Calculated properties

| crystal | space group | theory | D_calc [g/cm3] |
|---|---|---|---|
| Ca2Mn5O8 | I4/mmm | r2SCAN+U | 4.40 |